Crystal	System	Theory	Remark	Result
Si(001)-(2×1):H surface (termination intact outside the sites involved)	band of the symmetric Si-H stretch of SiH3 bonded to Si (2 modes per cell) at the reacting site after the step Si2H6(g) → SiH3* + SiH3* (at the two atoms of one dimer (bare Si and bare Si)), supercell cross-section 2.4 nm²	rev-vdW-DF2	not checked against measurements; the product may have lower forms	per-cell infrared absorption intensity for light polarized normal to the surface 40 km/mol
hydroxylated α-Al2O3(0001) with a bridging OH density of 15.3 nm⁻²	band of the C-H stretch of CH bonded to two C and Hf (the higher in wavenumber of 2 such; 4 modes per cell) at the reacting site after the step O-H* + Hf(MeCp)2Me(OMe) → O-Hf(MeCp)2(OMe)* + CH4, supercell cross-section 1.4 nm²	GGA-PBEsol	not checked against measurements; the product may have lower forms; rough, from few k-points	IIR per cell (in-plane, x + y) 95 km/mol
SiO2 (amorphous, surface OH: 4.1 nm⁻²)	band of the umbrella of CH3 bonded to N (2 modes per cell) at the reacting site after the step O-H* + O-Hf(C5H5)(NMe2)2* → (O)2Hf(C5H5)(NMe2)* + HNMe2 (earlier: HfCp(NMe2)3 binds at O-H and loses NMe2 as HNMe2), supercell cross-section 1.5 nm²	rev-vdW-DF2	not checked against measurements; one small patch, and a learned potential made the glass; the product may have lower forms	per-cell infrared absorption intensity for light polarized normal to the surface 1.0 km/mol
a-Si3N4 surface (4.3 NH2 nm⁻², 4.3 NH nm⁻²)	band of the antisymmetric N-H stretch of hydrogen-bonded NH2 bonded to Si (one mode per cell), supercell cross-section 1.2 nm²	rev-vdW-DF2	not checked against measurements; one small patch, and a learned potential made the glass	per-cell infrared absorption intensity for light polarized normal to the surface 0.8 km/mol
(-111) facet of monoclinic HfO2 hydroxylated to 2.3 terminal and 2.3 bridging OH sites per nm²	band of the bend of OH bonded to two Hf (the higher in wavenumber of 2 such; 3 modes per cell) at the reacting site before the step O-H* + HfI4 → O-HfI3* + HI, supercell cross-section 1.3 nm²	rev-vdW-DF2	not checked against measurements	per-cell infrared absorption intensity for light polarized normal to the surface 0.6 km/mol
Ge(100)-(2×1), with one H on each dimer atom	band of the rock of CH3 bonded to Si (mixed with the antisymmetric Si-C stretch of CH3 bonded to Si; the 2nd highest in wavenumber of 3 such; 2 modes per cell) at the reacting site after the step Ge-H* + SiMe3(NMe2) → Ge-SiMe3* + HNMe2, 1.3 nm² cell	GGA-PBEsol	not checked against measurements; the product may have lower forms; rough, from few k-points	IIR per cell (in-plane, x + y) 3.6 km/mol